formula & system & theory & remark & shortest distance from the molecule's C to an inhibitor's H [Å] & height of the precursor's Mo above the undisturbed layer's top heavy atom [Å] & net Bader charge of the adsorbed molecule [e] \\
\hline
clean (100)-oriented TiN surface & dicarbonyl(methylcyclopentadienyl)(nitrosyl)molybdenum adsorbed on a full inhibitor layer of aniline (bound by aniline → C6H6N* + ½ H2; 4.5 per nm²), 1.78 nm² surface unit cell & r²SCAN+rVV10 & its electronic state is in doubt & 2.63 & 3.5 & -0.01 \\